Calculated properties

m-hafnia; Meep, on r2SCAN with the gap of HSE06; metalens zone efficiency at 365 nm 66 %
GeSiN2 (space group #33), temperature: 300; r2SCAN; largest principal value of the r2SCAN BTE lattice thermal conductivity tensor at 300 K 73.18 W m-1 K-1; direction-averaged phonon thermal conductivity of the isotopically pure crystal at 300 K from the Boltzmann transport equation with r2SCAN 59.80 W m-1 K-1; four-phonon (4ph) share of scattering among the phonons responsible for heat transport at 300 K from the Peierls–Boltzmann equation in r2SCAN 4.3 %; mean free path above which phonons carry half of the heat at 300 K (Boltzmann transport, r²SCAN) 298.2 nm; κ_lat along the a axis at 300 K from the phonon Boltzmann equation in r2SCAN 73.18 W m-1 K-1; BTE-calculated b-direction phonon thermal conductivity κph at 300 K in r2SCAN 30.15 W m-1 K-1
CsCu2NbTe4 (space group C2), temperature: 300, bands: hse06, carriers: electrons, doping: 19; phonons at Γ and the response to a field (r2SCAN+rVV10); static dielectric constant εs (AMSET input) 9.0; effective POP energy 9 meV
CsNaLi2Lu2O5 (space group Cmcm); HSE06; average volume per atom 14 A^3/atom
Zr2Nb6MoPb (space group #123); r2SCAN; calculated band gap Eg 0.0 eV
C17H50Br (space group #1); r2SCAN+rVV10; net spin moment 0.0 μ_B/atom
LaGaAlN3 (space group #9); r2SCAN; average volume per atom 14 A^3/atom
(ClF2)(BF4) (difluorochloronium tetrafluoroborate) (space group #38), (122) slab; r2SCAN+rVV10 (remark: perhaps lowered by a distortion); surface energy 0.2 J m⁻²
BeMoO4 (beryllium molybdate) (space group #215); r2SCAN; crystal density 4.52 g cm⁻³; cohesive energy of the solid 5.70 eV atom⁻¹
Ti2B2C (space group P63/mmc), spin-orbit: if heavy; phonons alone in r2SCAN, at 300 K; resistivity due to electron-phonon scattering at 300 K 8.91 μΩ·cm; electron λ_mfp (300 K, r2SCAN, any SOC correction applied) 32.8 nm
CuTaO3 (space group #12), temperature: 300, mass of: Cu, mass: 300.0; Boltzmann equation in r2SCAN+U, with Cu's mass set to 300; orientation-averaged phonon thermal conductivity at 300 K from the Boltzmann transport equation using r²SCAN+U and a modified mass for one element 2.55 W m-1 K-1; largest eigenvalue of the κl tensor at 300 K (Peierls–Boltzmann equation, r2SCAN+U, mass of one species rescaled) 4.17 W m-1 K-1; lattice thermal conductivity along the least conductive direction at 300 K (BTE, r2SCAN+U, atomic mass of one element modified) 1.65 W m-1 K-1; κL,max/κL,min at 300 K with the mass of one element modified (r²SCAN+U, BTE) 2.53; directionally averaged lattice thermal conductivity of the isotopically pure crystal at 300 K from the Boltzmann transport equation using r²SCAN+U, with an altered atomic mass for one element 2.57 W m-1 K-1; average frequency-normalised phonon broadening at 300 K from Boltzmann transport in r2SCAN+U with a modified mass for one element 3.93 %
Sc3HfN4 (space group #194); r2SCAN (remark: the magnetic order is undecided); net spin moment 0.1 μ_B/atom
TiMo3N4 (space group #186); r2SCAN, with independent particles; Im(ñ) of the film at 365 nm 2.87; n (film, λ = 365 nm) 2.75
zinc-blende manganese(II) selenide (space group #216); r2SCAN with the gap of HSE06, with independent particles; Im(ñ) of the film at 193 nm 1.02; n (film, λ = 193 nm) 2.04
β-MgMoO4 (space group C2/m); r2SCAN; formation energy per atom -2.5 eV atom⁻¹ [measured: formation enthalpy -1400.4 kJ/mol (monoclinic, 298 K)]
La2PbSe (space group #141); r2SCAN+rVV10; net spin moment 0.0 μ_B/atom
Be7SnTe8 (space group #156); r2SCAN+rVV10; net spin moment 0.0 μ_B/atom
K2ThCl6 (space group #15); r2SCAN+rVV10; crystal density 3.56 g cm⁻³; signed distance to the hull of all other phases (positive above) -43 meV atom⁻¹; cohesive energy of the solid 4.27 eV atom⁻¹
ZrTi3O8(010) slab (space group #3); r2SCAN; surface energy 1.1 J m⁻²
sulvanite-type copper tantalum telluride; MPB, on r2SCAN with the gap of HSE06; smallest distance between the centers of two waveguides for 1310 nm light 1029 nm
GaO (gallium monoxide) (space group #58); r2SCAN with independent particles and HSE06's gap, at long wavelengths; zero-frequency birefringence at the independent-particle level 0.171; static refractive index in the independent-particle approximation 1.99
Dy2IrAg (space group #11), nonmagnetic calculation; r2SCAN; average volume per atom 22 A^3/atom
ZnCN2 (zinc cyanamide) (space group #122); r2SCAN+rVV10; net spin moment 0.0 μ_B/atom
GeNb2Te4 (space group #2); r2SCAN+rVV10; net spin moment 0.0 μ_B/atom
NiRh2ZrO6 (space group #146); r2SCAN; bulk modulus B0 212 GPa
ScTiPd6 (space group Fm-3m); r2SCAN; formation energy per atom -0.8 eV atom⁻¹
WMoS4 (space group P-6m2), temperature: 300; Boltzmann equation in r2SCAN+rVV10; average κ_lat (r2SCAN+vdW, 300 K) 97.0 W m-1 K-1; r2SCAN BTE phonon thermal conductivity κph in the direction of poorest heat conduction at 300 K 1.79 W m-1 K-1; κph anisotropy ratio (max/min, 300 K, r2SCAN-BTE) 80.76; mean fractional phonon linewidth at T = 300 K from r²SCAN Boltzmann transport calculations 0.17 %; ratio of coherence conductivity κc to total lattice thermal conductivity κL at 300 K (BTE with the r2SCAN functional) 0.03 %
In2Se3 (space group P21), temperature: 600, bands: hse06, carriers: electrons, doping: 19; perturbation theory (r2SCAN); high-frequency dielectric constant used as input to AMSET 8.5
Y2Pd5Ga3 (space group #36); r2SCAN; average volume per atom 17 A^3/atom
Rb3ReO5(101) slab (space group #14); r2SCAN; valence band maximum below the vacuum level 4.1 eV
Y2CF2 (space group #186); r2SCAN; formation energy per atom -2.7 eV atom⁻¹
CuAu2TaTe4 (space group #111), temperature: 600, bands: hse06, carriers: electrons, doping: 19; strained cells' stresses (r2SCAN); longitudinal elastic modulus (AMSET input) 57 GPa